First-principles data

crystal & space group & case & method & result \\
\hline
orthorhombic tantalum(IV) oxide (TaO₂) & Pbca & at 300 K & r2SCAN meta-GGA & lattice thermal conductivity (kL) 10 W/(m·K); lattice contribution to thermal conductivity in the isotopically pure limit 10 W/(m·K); lattice thermal conductivity including grain-boundary scattering (100 nm grains) 6.5 W/(m·K); lattice heat diffusivity 3.8 mm²/s; volumetric heat capacity at constant volume 2.73 MJ/(m³ K); anharmonic phonon line width in % of frequency (heat-capacity-weighted average) 1.4 \\
orthorhombic MgSr₃GeN₄ & Pnna & at 600 K & r2SCAN meta-GGA & lattice thermal conductivity along the a axis 2.1 W/(m·K); b-direction phonon thermal conductivity kph 2.3 W/(m·K); lattice thermal conductivity κl in the c direction 1.7 W/(m·K) \\
triclinic Sr₆MnInB₆O₁₈ & P1̄ & at 600 K & r²SCAN+U & lattice thermal conductivity (kL) 1.5 W/(m·K); lattice contribution to thermal conductivity in the isotopically pure limit 1.5 W/(m·K); lattice thermal conductivity including grain-boundary scattering (100 nm grains) 1.3 W/(m·K); lattice heat diffusivity 0.49 mm²/s; volumetric heat capacity at constant volume 2.97 MJ/(m³ K); anharmonic phonon line width in % of frequency (heat-capacity-weighted average) 5.2 \\
tetragonal barium aluminum sulfide (BaAl₂S₄) & I422 & at 300 K & r²SCAN+rVV10 & lattice thermal conductivity (kL) 5.0 W/(m·K); lattice contribution to thermal conductivity in the isotopically pure limit 5.0 W/(m·K); lattice thermal conductivity including grain-boundary scattering (100 nm grains) 3.8 W/(m·K); lattice heat diffusivity 3.5 mm²/s; volumetric heat capacity at constant volume 1.42 MJ/(m³ K); anharmonic phonon line width in % of frequency (heat-capacity-weighted average) 1.5 \\
tetragonal ScBa₂HO₃ & I4mm & at 600 K & r2SCAN meta-GGA & lattice thermal conductivity along the a axis 3.1 W/(m·K); b-direction phonon thermal conductivity kph 3.1 W/(m·K); lattice thermal conductivity κl in the c direction 1.7 W/(m·K) \\
trigonal AlSiP & P3m1 & at 600 K & r2SCAN meta-GGA & lattice thermal conductivity (kL) 39 W/(m·K); lattice contribution to thermal conductivity in the isotopically pure limit 39 W/(m·K); lattice thermal conductivity including grain-boundary scattering (100 nm grains) 19 W/(m·K); lattice heat diffusivity 20 mm²/s; volumetric heat capacity at constant volume 1.91 MJ/(m³ K); anharmonic phonon line width in % of frequency (heat-capacity-weighted average) 0.74 \\
BaYGe4N7 & P63mc & at 600 K & r2SCAN meta-GGA & lattice thermal conductivity (kL) 3.4 W/(m·K); lattice contribution to thermal conductivity in the isotopically pure limit 3.5 W/(m·K); lattice thermal conductivity including grain-boundary scattering (100 nm grains) 2.6 W/(m·K); lattice heat diffusivity 1.2 mm²/s; volumetric heat capacity at constant volume 2.78 MJ/(m³ K); anharmonic phonon line width in % of frequency (heat-capacity-weighted average) 2.6 \\
MnInMoF6 & P-31c & at 300 K & r²SCAN+U & lattice thermal conductivity along the a axis 1.0 W/(m·K); b-direction phonon thermal conductivity kph 1.0 W/(m·K); lattice thermal conductivity κl in the c direction 0.45 W/(m·K) \\